{"compound": "CsLi2Sb", "space_group": "R-3m", "method": "r2SCAN+rVV10", "calculated min. direct gap [eV]": 0.22}
{"compound": "monoclinic Sn2Cs4Te7", "space_group": "C2", "method": "DFT-HSE06", "calculated min. direct gap [eV]": 1.75}
{"compound": "cubic BiNaTe2", "space_group": "Fd-3m", "method": "DFT-HSE06", "calculated min. direct gap [eV]": 1.99, "calculated E_g (with SOC) [eV]": 0.94}
{"compound": "monoclinic Ga3Mg3N5", "space_group": "P2/m", "method": "DFT-HSE06", "calculated min. direct gap [eV]": 2.37, "theoretical density [g/cc]": 4.51}
{"compound": "GePoO4", "space_group": "I41/amd", "method": "DFT-HSE06", "calculated min. direct gap [eV]": 4.74, "calculated E_g (with SOC) [eV]": 3.48}
{"compound": "Mg2CoN2", "space_group": "Cmme", "method": "DFT-HSE06", "calculated min. direct gap [eV]": 1.96}
{"compound": "rhombohedral H3O13SbTe3", "space_group": "R3m", "method": "DFT-HSE06", "calculated min. direct gap [eV]": 2.86, "calculated E_g (with SOC) [eV]": 2.57}
{"compound": "triclinic BiNa2S2", "space_group": "P-1", "method": "DFT-HSE06", "calculated min. direct gap [eV]": 1.91}
{"compound": "orthorhombic Ga3AsS3", "space_group": "Cmc2_1", "method": "DFT-HSE06", "calculated min. direct gap [eV]": 2.57, "calculated E_g (with SOC) [eV]": 2.56}
{"compound": "tetragonal thallium(III) phosphate", "space_group": "I4_1/amd", "method": "DFT-HSE06", "calculated min. direct gap [eV]": 3.01, "calculated E_g (with SOC) [eV]": 2.99}
{"compound": "tetragonal Sn8Al11Mg8As27", "space_group": "I-4", "method": "DFT-HSE06", "calculated min. direct gap [eV]": 0.76, "calculated E_g (with SOC) [eV]": 0.68}
{"compound": "rhombohedral SnCrFeNiO6", "space_group": "R3", "method": "r2SCANh", "calculated min. direct gap [eV]": 2.93, "theoretical density [g/cc]": 6.10, "energy relative to the most stable decomposition products [meV per atom]": 73}
{"compound": "monoclinic MoKN2", "space_group": "C2/c", "method": "DFT-HSE06", "calculated min. direct gap [eV]": 0.82}
{"compound": "trigonal Ac4TeSeS4", "space_group": "P-3m1", "method": "DFT-HSE06", "calculated min. direct gap [eV]": 3.54, "calculated E_g (with SOC) [eV]": 3.06}
{"compound": "orthorhombic TiBe5N4", "space_group": "Pmma", "method": "DFT-HSE06", "calculated min. direct gap [eV]": 1.75}
{"compound": "orthorhombic Gd3K3O5NH", "space_group": "Cmc2_1", "method": "DFT-HSE06", "calculated min. direct gap [eV]": 4.63, "calculated E_g (with SOC) [eV]": 4.61}